Relaxed structures from a DFT study of these cases:
- bis(ethylcyclopentadienyl)ruthenium adsorbed on β-Si3N4(0001) with 6.0 Si-H and 6.0 NH per nm²
- the reaction Si-H* + Ru(EtCp)2 → Si-Ru(EtCp)* + EtCpH (Ru(EtCp)2 = bis(ethylcyclopentadienyl)ruthenium) on β-Si3N4(0001) with 6.0 Si-H and 6.0 NH per nm²
- the reaction N-H* + Ru(EtCp)2 → N-Ru(EtCp)* + EtCpH (Ru(EtCp)2 = bis(ethylcyclopentadienyl)ruthenium) on β-Si3N4(0001) with 6.0 Si-H and 6.0 NH per nm²

They can include metastable forms and reference structures, such as a clean host or a free molecule. Learned potentials proposed many of the starting structures, and made any amorphous part.

A slab (C14H54N60RuSi45), relaxed in r2SCAN+rVV10 with the first 60 atoms held:
174
Lattice="13.1581 0 0 -6.5791 11.3953 0 0 0 30" pbc="T T F"
H 10.907 0.976 6
H 6.859 1.361 6
H 1.971 1.461 6
H 4.328 4.775 6
H 0.28 5.159 6
H 8.55 5.26 6
H -2.251 8.573 6
H 6.859 8.958 6
H 1.971 9.058 6
H 4.546 1.866 6.36
H -0.657 2.727 6.36
H 9.268 3.005 6.359
H -2.033 5.664 6.36
H 5.922 6.525 6.36
H 2.69 6.803 6.359
H 4.546 9.463 6.36
H -0.657 10.323 6.36
H -3.89 10.602 6.359
N 8.772 0 7.197
Si 10.487 0.212 7.197
Si 7.731 1.378 7.197
Si 1.52 2.207 7.197
N -0.203 2.392 7.197
N 4.609 2.426 7.197
N 8.752 2.779 7.197
N 2.193 3.798 7.197
Si 3.908 4.011 7.197
Si 1.152 5.177 7.197
Si 8.099 6.006 7.197
N -1.97 6.225 7.197
N 6.376 6.19 7.197
N 2.173 6.577 7.197
N -4.386 7.597 7.197
Si -2.672 7.809 7.197
Si 7.731 8.975 7.197
Si 1.52 9.804 7.197
N -0.203 9.989 7.197
N 4.609 10.023 7.197
N -4.406 10.375 7.197
N 4.386 0 8.649
N 10.985 1.02 8.649
N 1.97 1.372 8.649
N 6.782 1.406 8.649
Si 5.059 1.591 8.649
Si -1.152 2.42 8.649
Si 9.251 3.586 8.649
N -2.193 3.798 8.649
N 4.406 4.818 8.649
N 0.203 5.205 8.649
N 8.549 5.171 8.649
Si -1.52 5.39 8.649
Si 5.427 6.218 8.649
Si 2.672 7.384 8.649
N 4.386 7.597 8.649
N -2.173 8.617 8.649
N 1.97 8.969 8.649
N 6.782 9.003 8.649
Si 5.059 9.188 8.649
Si -1.152 10.017 8.649
Si -3.908 11.183 8.649
N 8.772 0.002 10.11
Si 10.489 0.202 10.094
Si 7.739 1.386 10.094
Si 1.51 2.212 10.094
N -0.218 2.394 10.103
N 4.617 2.412 10.105
N 8.759 2.792 10.104
N 2.193 3.799 10.111
Si 3.909 3.999 10.095
Si 1.16 5.184 10.094
Si 8.088 6.01 10.094
N -1.964 6.212 10.103
N 6.36 6.189 10.104
N 2.181 6.589 10.103
N -4.387 7.596 10.11
Si -2.671 7.799 10.093
Si 7.738 8.981 10.094
Si 1.51 9.81 10.09
N -0.218 9.99 10.107
N 4.617 10.011 10.103
N -4.399 10.387 10.105
N 10.965 1.023 11.532
N 1.987 1.394 11.533
N 6.792 1.384 11.535
N 4.382 4.821 11.534
N 0.211 5.187 11.533
N 8.56 5.189 11.534
N -2.202 8.622 11.531
N 1.998 8.992 11.521
N 6.787 8.971 11.529
Si 5.076 1.59 11.573
Si -1.16 2.408 11.567
Si 9.242 3.602 11.569
Si -1.504 5.391 11.568
Si 5.418 6.202 11.568
Si 2.663 7.4 11.566
Si 5.074 9.185 11.566
Si -1.158 9.998 11.576
Si -3.916 11.199 11.569
N -2.194 3.8 11.684
N 4.385 7.595 11.685
N -2.192 11.394 11.69
N -4.479 10.346 12.947
Si 10.479 0.255 13.005
Si 7.701 1.346 13.008
Si 1.562 2.201 13.007
N -0.144 2.366 12.951
N 4.605 2.494 12.957
N 8.698 2.742 12.953
Si 3.896 4.053 13.008
Si 1.119 5.149 13.008
Si 8.137 5.995 13.007
N 6.432 6.156 12.954
N -1.976 6.295 12.952
N 2.109 6.55 12.954
Si -2.69 7.856 13.005
Si 7.695 8.947 13.003
Si 1.574 9.793 12.993
N -0.133 9.933 12.955
N 4.61 10.09 12.951
N 8.776 0 13.157
N 2.192 3.803 13.158
N 8.765 7.598 13.157
H 4.536 1.941 13.803
H -0.599 2.688 13.795
H 9.208 2.973 13.795
H -2.035 5.736 13.793
H 5.973 6.472 13.799
H 2.619 6.779 13.797
H 4.552 9.532 13.793
H -0.584 10.122 13.845
H -4.105 10.687 13.822
H 2.048 8.987 14.138
H 10.948 1.039 14.171
H 2.005 1.402 14.17
H 6.787 1.359 14.169
H 4.364 4.844 14.17
H 0.202 5.163 14.171
H 8.587 5.198 14.171
H -2.221 8.639 14.164
H 6.787 8.968 14.174
H -2.131 11.24 14.463
H -0.005 8.128 15.073
C -2.29 11.26 15.532
H -3.916 9.743 15.834
C -0.028 8.392 16.12
H 5.76 1.401 16.234
H 1.591 9.923 16.298
C -3.251 10.485 16.254
C 4.976 0.698 16.469
C 0.82 9.337 16.775
H -1.674 7.103 16.915
Ru -1.258 9.995 16.98
C -0.91 7.844 17.098
H 7.987 8.835 17.644
C -3.164 10.83 17.64
C 4.437 0.43 17.763
H 2.44 11.393 17.988
C 0.47 9.38 18.163
H 7.462 0.737 18.355
H -3.703 8.207 18.391
C -0.602 8.448 18.355
C -4.537 8.897 18.53
H 4.743 0.899 18.688
C -4.026 10.315 18.749
C 8.265 0.124 18.767
H -4.88 10.993 18.872
C 1.143 10.175 19.237
H -1.087 8.242 19.297
H 8.029 8.56 19.383
H 8.73 0.666 19.592
H 1.965 9.578 19.652
H -3.459 10.368 19.683
H 0.434 10.325 20.056

A slab (C7H44N60RuSi45), relaxed in r2SCAN+rVV10 with the first 60 atoms held:
157
Lattice="13.1581 0 0 -6.5791 11.3953 0 0 0 30" pbc="T T F"
H 10.907 0.976 6
H 6.859 1.361 6
H 1.971 1.461 6
H 4.328 4.775 6
H 0.28 5.159 6
H 8.55 5.26 6
H -2.251 8.573 6
H 6.859 8.958 6
H 1.971 9.058 6
H 4.546 1.866 6.36
H -0.657 2.727 6.36
H 9.269 3.005 6.359
H -2.033 5.664 6.36
H 5.922 6.525 6.36
H 2.689 6.803 6.359
H 4.546 9.463 6.36
H -0.657 10.323 6.36
H -3.89 10.602 6.359
N 8.772 0 7.197
Si 10.487 0.212 7.197
Si 7.731 1.379 7.197
Si 1.52 2.207 7.197
N -0.203 2.392 7.197
N 4.609 2.426 7.197
N 8.752 2.779 7.197
N 2.193 3.798 7.197
Si 3.908 4.011 7.197
Si 1.152 5.177 7.197
Si 8.099 6.006 7.197
N -1.97 6.225 7.197
N 6.376 6.191 7.197
N 2.173 6.577 7.197
N -4.386 7.597 7.197
Si -2.672 7.809 7.197
Si 7.731 8.975 7.197
Si 1.52 9.804 7.197
N -0.203 9.989 7.197
N 4.609 10.023 7.197
N -4.406 10.375 7.197
N 4.386 0 8.649
N 10.985 1.02 8.649
N 1.97 1.372 8.649
N 6.783 1.406 8.649
Si 5.059 1.591 8.649
Si -1.152 2.42 8.649
Si 9.251 3.586 8.649
N -2.193 3.799 8.649
N 4.406 4.818 8.649
N 0.203 5.205 8.649
N 8.549 5.171 8.649
Si -1.52 5.389 8.649
Si 5.427 6.218 8.649
Si 2.672 7.384 8.649
N 4.386 7.597 8.649
N -2.173 8.617 8.649
N 1.97 8.969 8.649
N 6.782 9.003 8.649
Si 5.059 9.188 8.649
Si -1.152 10.017 8.649
Si -3.908 11.183 8.649
N 8.77 0.002 10.113
Si 10.488 0.202 10.094
Si 7.734 1.386 10.096
Si 1.503 2.211 10.096
N -0.224 2.391 10.102
N 4.613 2.413 10.102
N 8.755 2.792 10.102
N 2.189 3.795 10.109
Si 3.902 4 10.092
Si 1.163 5.188 10.101
Si 8.09 6.011 10.092
N -1.975 6.204 10.103
N 6.362 6.187 10.106
N 2.188 6.59 10.099
N -4.383 7.598 10.115
Si -2.666 7.794 10.093
Si 7.741 8.984 10.093
Si 1.51 9.808 10.094
N -0.219 9.991 10.105
N 4.621 10.013 10.104
N -4.392 10.386 10.106
N 10.963 1.019 11.535
N 1.959 1.384 11.541
N 6.785 1.396 11.538
N 4.368 4.825 11.528
N 0.218 5.212 11.526
N 8.567 5.191 11.537
Si -1.475 5.369 11.549
N -2.167 8.596 11.543
N 1.983 8.989 11.533
N 6.799 8.978 11.536
Si 5.066 1.602 11.574
Si -1.161 2.402 11.571
Si 9.24 3.595 11.564
Si 5.404 6.202 11.562
Si 2.666 7.397 11.566
Si 5.081 9.189 11.568
Si -1.158 10.007 11.571
Si -3.92 11.203 11.572
N 4.384 0.002 11.688
N 10.959 3.799 11.681
N 4.39 7.604 11.67
N 4.567 2.51 12.945
N 2.144 6.538 12.943
Si 10.479 0.255 13.013
Si 7.699 1.35 13.008
Si 1.538 2.217 13.008
N -0.171 2.376 12.967
N 8.7 2.743 12.954
Si 3.839 4.074 13.002
Si 8.109 5.984 13.002
N -1.963 6.233 13.021
N 6.416 6.16 12.954
Si -2.681 7.855 13.014
Si 7.71 8.933 13.005
Si 1.566 9.795 13.006
N -0.144 9.957 12.958
N 4.61 10.089 12.954
N -4.443 10.318 12.952
Si 1.029 5.197 13.118
N 8.772 0.003 13.159
N 2.143 3.82 13.167
N 8.783 7.571 13.16
H -2.593 5.601 13.519
H -0.543 2.995 13.687
H 4.49 1.951 13.785
H 9.266 2.923 13.775
H 5.947 6.446 13.803
H 2.569 6.846 13.808
H 4.555 9.53 13.795
H -0.587 10.326 13.79
H -3.98 10.594 13.808
H 10.941 1.041 14.177
H 2.005 1.396 14.153
H 6.777 1.364 14.167
H 4.338 4.856 14.157
H 8.586 5.184 14.16
H -2.197 8.641 14.165
H 6.805 8.94 14.176
H 2.009 8.997 14.172
Ru -0.544 5.929 14.719
H 0.572 2.824 15.678
H 2.578 4.408 15.796
H -2.11 3.838 15.9
C -1.519 4.718 16.122
H -3.064 6.36 16.274
C -0.097 4.712 16.402
C -2.037 6.042 16.387
C 0.761 3.493 16.523
H 2.831 2.872 16.625
C 2.247 3.794 16.634
C 0.262 6.061 16.702
C -0.941 6.863 16.691
H -0.98 7.932 16.85
H 1.247 6.412 16.967
H 0.435 2.94 17.413
H 2.473 4.323 17.562

A slab (C7H44N60RuSi45), relaxed in r2SCAN+rVV10 with the first 60 atoms held:
157
Lattice="13.1581 0 0 -6.5791 11.3953 0 0 0 30" pbc="T T F"
H 10.907 0.976 6
H 6.859 1.361 6
H 1.971 1.461 6
H 4.328 4.775 6
H 0.28 5.159 6
H 8.55 5.26 6
H -2.251 8.573 6
H 6.859 8.958 6
H 1.971 9.058 6
H 4.546 1.866 6.36
H -0.657 2.727 6.36
H 9.268 3.005 6.359
H -2.033 5.664 6.36
H 5.922 6.525 6.36
H 2.69 6.803 6.359
H 4.546 9.463 6.36
H -0.657 10.323 6.36
H -3.89 10.602 6.359
N 8.772 0 7.197
Si 10.487 0.212 7.197
Si 7.731 1.378 7.197
Si 1.52 2.207 7.197
N -0.203 2.392 7.197
N 4.609 2.426 7.197
N 8.752 2.779 7.197
N 2.193 3.798 7.197
Si 3.908 4.011 7.197
Si 1.152 5.177 7.197
Si 8.099 6.006 7.197
N -1.97 6.225 7.197
N 6.376 6.19 7.197
N 2.173 6.577 7.197
N -4.386 7.597 7.197
Si -2.672 7.809 7.197
Si 7.731 8.975 7.197
Si 1.52 9.804 7.197
N -0.203 9.989 7.197
N 4.609 10.023 7.197
N -4.406 10.375 7.197
N 4.386 0 8.649
N 10.985 1.02 8.649
N 1.97 1.372 8.649
N 6.782 1.406 8.649
Si 5.059 1.591 8.649
Si -1.152 2.42 8.649
Si 9.251 3.586 8.649
N -2.193 3.798 8.649
N 4.406 4.818 8.649
N 0.203 5.205 8.649
N 8.549 5.171 8.649
Si -1.52 5.39 8.649
Si 5.427 6.218 8.649
Si 2.672 7.384 8.649
N 4.386 7.597 8.649
N -2.173 8.617 8.649
N 1.97 8.969 8.649
N 6.782 9.003 8.649
Si 5.059 9.188 8.649
Si -1.152 10.017 8.649
Si -3.908 11.183 8.649
N 8.77 0.002 10.114
Si 10.488 0.203 10.095
Si 7.734 1.386 10.096
Si 1.502 2.211 10.096
N -0.225 2.39 10.103
N 4.612 2.413 10.102
N 8.755 2.792 10.102
N 2.188 3.795 10.11
Si 3.901 4 10.092
Si 1.162 5.188 10.102
Si 8.089 6.012 10.092
N -1.975 6.204 10.103
N 6.362 6.188 10.106
N 2.188 6.59 10.1
N -4.383 7.599 10.116
Si -2.666 7.794 10.093
Si 7.741 8.984 10.094
Si 1.51 9.808 10.095
N -0.22 9.992 10.105
N 4.621 10.014 10.104
N -4.392 10.386 10.107
N 10.963 1.019 11.535
N 1.959 1.386 11.541
N 6.784 1.397 11.538
N 4.367 4.826 11.527
N 0.217 5.214 11.528
N 8.567 5.191 11.537
Si -1.476 5.369 11.549
N -2.167 8.596 11.543
N 1.982 8.989 11.533
N 6.798 8.978 11.537
Si 5.065 1.603 11.574
Si -1.161 2.401 11.573
Si 9.24 3.595 11.564
Si 5.402 6.203 11.561
Si 2.666 7.398 11.566
Si 5.08 9.19 11.568
Si -1.158 10.008 11.571
Si -3.92 11.204 11.573
N 4.384 0.003 11.688
N 10.959 3.798 11.68
N 4.39 7.605 11.669
N 4.565 2.511 12.944
N 2.147 6.538 12.944
Si 10.478 0.255 13.013
Si 7.698 1.35 13.008
Si 1.539 2.219 13.009
N -0.17 2.375 12.969
N 8.7 2.743 12.955
Si 3.838 4.076 13.002
Si 8.107 5.984 13.001
N -1.967 6.231 13.02
N 6.415 6.16 12.954
Si -2.682 7.855 13.013
Si 7.709 8.933 13.006
Si 1.565 9.795 13.006
N -0.144 9.957 12.959
N 4.609 10.089 12.954
N -4.443 10.318 12.952
Si 1.027 5.201 13.122
N 8.771 0.003 13.159
N 2.142 3.823 13.172
N 8.782 7.571 13.16
H -2.604 5.601 13.511
H -0.542 2.992 13.691
H 4.488 1.952 13.784
H 9.265 2.924 13.775
H 5.943 6.434 13.805
H 2.561 6.857 13.81
H 4.554 9.529 13.796
H -0.587 10.325 13.791
H -3.987 10.599 13.81
H 10.941 1.041 14.177
H 2.008 1.396 14.152
H 6.777 1.364 14.168
H 4.344 4.858 14.152
H 8.582 5.183 14.158
H -2.197 8.638 14.166
H 6.804 8.941 14.176
H 2.008 8.997 14.172
Ru -0.561 5.905 14.724
H 0.799 2.9 15.701
H 2.638 4.679 15.788
H -1.95 3.669 15.864
C -1.446 4.598 16.1
H -3.137 6.09 16.225
C -0.037 4.721 16.413
C -2.088 5.868 16.361
C 0.931 3.59 16.539
H 3.055 3.174 16.607
C 2.383 4.034 16.629
C 0.187 6.097 16.723
C -1.086 6.785 16.705
H -1.23 7.841 16.879
H 1.132 6.537 17.002
H 0.669 3.017 17.438
H 2.571 4.582 17.554

A slab (C7H44N60RuSi45), relaxed in r2SCAN+rVV10 with the first 60 atoms held:
157
Lattice="13.1581 0 0 -6.5791 11.3953 0 0 0 30" pbc="T T F"
H 10.907 0.976 6
H 6.859 1.361 6
H 1.971 1.461 6
H 4.328 4.775 6
H 0.28 5.159 6
H 8.55 5.26 6
H -2.251 8.573 6
H 6.859 8.958 6
H 1.971 9.058 6
H 4.546 1.866 6.36
H -0.657 2.727 6.36
H 9.269 3.005 6.359
H -2.033 5.664 6.36
H 5.922 6.525 6.36
H 2.689 6.803 6.359
H 4.546 9.463 6.36
H -0.657 10.323 6.36
H -3.89 10.602 6.359
N 8.772 0 7.197
Si 10.487 0.212 7.197
Si 7.731 1.379 7.197
Si 1.52 2.207 7.197
N -0.203 2.392 7.197
N 4.609 2.426 7.197
N 8.752 2.779 7.197
N 2.193 3.798 7.197
Si 3.908 4.011 7.197
Si 1.152 5.177 7.197
Si 8.099 6.006 7.197
N -1.97 6.225 7.197
N 6.376 6.191 7.197
N 2.173 6.577 7.197
N -4.386 7.597 7.197
Si -2.672 7.809 7.197
Si 7.731 8.975 7.197
Si 1.52 9.804 7.197
N -0.203 9.989 7.197
N 4.609 10.023 7.197
N -4.406 10.375 7.197
N 4.386 0 8.649
N 10.985 1.02 8.649
N 1.97 1.372 8.649
N 6.783 1.406 8.649
Si 5.059 1.591 8.649
Si -1.152 2.42 8.649
Si 9.251 3.586 8.649
N -2.193 3.799 8.649
N 4.406 4.818 8.649
N 0.203 5.205 8.649
N 8.549 5.171 8.649
Si -1.52 5.389 8.649
Si 5.427 6.218 8.649
Si 2.672 7.384 8.649
N 4.386 7.597 8.649
N -2.173 8.617 8.649
N 1.97 8.969 8.649
N 6.782 9.003 8.649
Si 5.059 9.188 8.649
Si -1.152 10.017 8.649
Si -3.908 11.183 8.649
Si 10.491 0.198 10.092
Si 7.744 1.38 10.091
Si 1.509 2.218 10.085
N -0.219 2.398 10.097
N 4.624 2.418 10.104
N 8.759 2.792 10.105
N 2.195 3.803 10.109
Si 3.91 4.002 10.095
Si 1.16 5.183 10.093
Si 8.087 6.012 10.093
N -1.954 6.218 10.108
N 6.358 6.187 10.105
N 2.178 6.59 10.102
N 8.771 7.596 10.11
Si -2.673 7.803 10.097
Si 7.74 8.986 10.095
Si 1.509 9.801 10.097
N -0.218 9.985 10.105
N 4.615 10.006 10.104
N -4.391 10.384 10.106
N 2.197 11.388 10.112
N 10.969 1.02 11.531
N 1.99 1.4 11.502
N 6.801 1.364 11.528
N 4.371 4.825 11.537
N 0.218 5.164 11.537
N 8.566 5.198 11.535
N -2.214 8.638 11.54
N 1.978 8.973 11.54
N 6.79 8.976 11.531
Si 5.088 1.59 11.563
Si -1.159 2.41 11.559
Si 9.24 3.607 11.569
Si -1.497 5.388 11.57
Si 5.417 6.202 11.571
Si 2.659 7.382 11.575
Si 5.078 9.182 11.567
Si -1.165 10.013 11.568
Si -3.926 11.206 11.582
N 4.384 0.005 11.674
N 10.963 3.801 11.683
N 4.381 7.593 11.694
N -0.133 2.387 12.933
N 4.7 2.525 12.949
N 2.127 6.488 12.949
Si 10.476 0.251 12.999
Si 7.706 1.341 13.002
Si 1.573 2.112 13.028
N 8.695 2.741 12.95
Si 3.91 4.04 13.013
Si 1.132 5.083 13.009
Si 8.15 6.026 13
N 6.442 6.165 12.952
N -1.97 6.298 12.95
Si -2.671 7.862 13.017
Si 7.7 8.984 13.016
Si 1.556 9.787 13.008
N -0.147 9.96 12.953
N 4.609 10.087 12.955
N -4.558 10.454 13.016
N 2.21 3.729 13.202
N -4.378 7.636 13.16
N 2.198 11.387 13.163
H 4.761 2.001 13.812
H -0.605 2.625 13.794
H 9.187 2.989 13.799
H -1.991 5.752 13.801
H 5.994 6.531 13.782
H 2.654 6.705 13.786
H 4.495 9.509 13.778
H -0.611 10.267 13.799
H 2.921 1.306 13.879
H 6.744 8.925 14.142
H 10.945 1.045 14.162
H 6.801 1.353 14.173
H 4.366 4.837 14.176
H 0.212 5.111 14.172
H 8.607 5.234 14.167
H -2.188 8.633 14.184
H 2 8.983 14.172
Ru 1.885 0.273 14.579
H -1.672 11.372 15.306
H 5.825 11.347 15.774
C 0.275 0.115 16.063
H 0.414 2.356 16.08
C 0.895 1.398 16.206
C -5.334 10.507 16.336
H 7.664 9.441 16.356
C -1.558 11.212 16.381
H -2.832 9.48 16.532
C 2.253 1.192 16.553
H -0.657 10.622 16.555
C -4.081 11.179 16.603
H 2.99 1.968 16.694
H 5.169 0.793 16.846
C -2.79 10.499 16.927
H -2.712 10.406 18.018
